Calculated properties

formula & symmetry & case & method & remark & result \\
\hline
TiPtSi & F$\bar{4}$3m, No. 216 & - & PBEsol & without LO-TO splitting & highest phonon wavenumber at q = 0 (without LO–TO splitting) 295 1/cm \\
CuBiH$_{4}$ & Cmmm, No. 65 & at 4 GPa & rev-vdW-DF2 & - & DOS at the Fermi level 0.215 states/eV per atom \\